LiAg2MoO3F3 [R3] by PET-OMat-S (machine-learned potential) => compression modulus 56 GPa
Ru4NiAl5 [C2/m, #12], uniaxial strain ∥ [010]: +3%, transverse dimensions constant by HSE06 hybrid DFT => calculated electronic band gap 0.00 eV
CBrN [Imm2] by r2SCAN+D3(BJ) => volume 24.1 Å3/atom
Hg2TeS [P4/mmm, #123] by PET-OMat-S (machine-learned potential) => formation energy from the elements 0.08 eV/atom